At the r2SCAN level, the Cd_{In} defect (site 2 of 4) in In₅CuNi₆ (space group P6̄m2, no. 187) (1 in 15) shows a density of states within about 0.4 eV of the Fermi level of 0.555 states/eV per atom.